First-principles data

Within DD-PBE0 on HSE06 geometries, a substitutional C impurity at the Al site (C_Al) in AlN (aluminum nitride) (charge 0, spin 1/2, about Cs symmetry, nucleus: Al with 4 N at 1.87 to 1.94 Å, 2.76 Å from the atom with the most spin, mean of 2 alike) (remark: the sign means little, as η is near 1) is found to have a ²⁷Al quadrupolar coupling constant of -3.99 MHz.

Within DD-PBE0 on HSE06 geometries, the O vacancy (V_O) in theta-alumina (charge +1, spin 1/2, on the O site with 3 Al at a mean 1.83 Å, about Cs symmetry, nucleus: Al with 5 O at 1.84 to 1.97 Å, 3.43 Å from the atom with the most spin, mean of 2 alike) (remark: this charge is never the stable one) is found to have a ²⁷Al quadrupolar coupling constant of 8.47 MHz and a spin-up minus spin-down electron count in the atom's Voronoi cell of 0.121 electrons.